Calculated properties

Compound & Case & Theory & Remark & Result \\
\hline
vacant O site near the boundary between non-crystalline HfO₂ and non-crystalline In₃GaZn₂O₈ & 0.1 Å into the amorphous HfO2 from interface 1, total charge +2, reaction: H in the O vacancy + H on a nearby anion → the vacancy + H2 & r2SCAN + transition-state theory with a kT/h prefactor & one path at one site in one model; the products have a lower arrangement; not checked against measurements & log10 of the ZPE-corrected reverse rate constant in s⁻¹ at 125 °C 10.1; log10 of the ZPE-corrected reverse rate constant in s⁻¹ at 400 °C 11.5 \\
transition state in the aqueous cleavage of the Sc-O bond of Sc(OH)2(H2O)-OSc(OH)2(H2O) (a cluster model of Sc2O3) by acid hydrolysis with H3O⁺ & 3 further explicit waters, etchant at 1 mol/L, hydrolysis; at this point: Sc-O breaks & B3LYP-D4/C-PCM & - & d(Sc–O) for the bond to the leaving group 3.027 angstrom; magnitude of the unstable-mode frequency 94 cm^-1 \\
solid In(C7H14NOS)3 (C7H14NOS has SMILES CC(C)N(C(=O)[S-])C(C)C) & molecular crystal, space group P-1, 2 formula units per primitive cell & rev-vdW-DF2 & this method missed its lab check on differences between like compounds & ZPE correction to the sublimation energy -4.0 kJ mol⁻¹ \\
a-InGaZnO₄ (low density, 4.75 g/cc) & In atom (neighbours O at 2.04, 2.10, 2.14, 2.16 and 2.20 Å; nearest metal In at 3.15 Å; 4.57 Å from the defect) at an O vacancy holding two H (charge +1; as H2; the missing O was bonded to 2 In, 1 Ga and 1 Zn; nearest metals Zn at 2.2 Å, Ga at 2.3 Å, In at 2.6 Å, In at 2.6 Å and Ga at 3.2 Å) & LAK on r2SCAN geometries & a learned potential made the glass; this form is never the stable one in HSE06 & s-channel spin population in the atom's projector augmented-wave sphere 0.001 electrons; p contribution to the atom's net spin in its projector augmented-wave (PAW) sphere 0.001 electrons; local d spin magnetization in the PAW sphere 0.000 electrons \\
H/Ru(0001) (1 ML, fcc hollow) & Hf atom (bonded to 4 N, and to 2 Ru of the surface) of intact adsorbed Hf(NMe2)4, coverage 0.99 per nm² & r2SCAN ΔSCF on r2SCAN+rVV10 geometries & its lab check passed, but had no case like this; partly dissociated, with a bond stretched by over 18%; its calibration, in a metal, may not carry over; a bond of the surface opens; less sure for a transition metal in a compound & Hf 4f7/2 core-level binding energy relative to E_F (calibrated against one experimental peak) 15.45 eV \\
Mo(110) slab with a p(2×1) array of O adatoms in threefold-coordinated hollows (½ monolayer) & surface Mo atom (bonded to 2 O and 10 Mo, and to C of the adsorbate; 1.2 Å below the adsorbate-free surface's top heavy atom) beside reacted W(CO)6 (split into C5O5W (on Mo and O) and CO (on Mo)), coverage 0.89 per nm² & r2SCAN+rVV10 & other products may be lower & shortest Mo–O bond length 2.06 angstrom; Mo-O bond length (max) 2.07 angstrom; minimum Mo–Mo bond length 2.63 angstrom; longest Mo–Mo bond length 3.23 angstrom; Mo–C bond length to the adsorbate 2.51 angstrom \\
gas-phase ligand exchange between Al(CH₃)₃ and Si₂H₆ to form AlH(CH₃)₂ and CH₃SiH₂SiH₃ & - & PW6B95-D3(BJ)//ωB97X-D3(BJ) & not checked against measurements & activation enthalpy at 298 K relative to the separated reactants on the singlet surface 75.6 kJ mol⁻¹ \\
two-atom system of uncharged O and Kr in free space & lowest electronic state found & scalar-relativistic r2SCAN & - & energy separation of the two lowest-lying electronic configurations found at an internuclear distance of 0.2 Å 0.82 eV; energy separation of the two lowest-lying electronic configurations found at an internuclear distance of 0.25 Å 0.98 eV; energy separation of the two lowest-lying electronic configurations found at an internuclear distance of 0.4 Å 0.31 eV; energy separation of the two lowest-lying electronic configurations found at an internuclear distance of 0.5 Å 0.02 eV; energy separation of the two lowest-lying electronic configurations found at an internuclear distance of 2 Å 0.37 eV; energy separation of the two lowest-lying electronic configurations found at an internuclear distance of 2.4 Å 0.68 eV \\